According to r2SCAN, an O atom (bonded to 2 In and 1 Ga; 2.73 Å from the defect) at an O vacancy (charge +2; the missing O was bonded to 1 In and 2 Ga; nearest metals Ga at 1.6 Å, Ga at 2.1 Å, In at 2.3 Å, In at 3.3 Å and Zn at 3.6 Å) in amorphous InGaZnO4 (cooled at 270 K/ps) (remark: such values missed their lab check; a learned potential made the glass; includes a lasting rearrangement of the glass) has a ¹⁷O C_Q of 3.60 MHz and an electric field gradient asymmetry parameter of 0.40.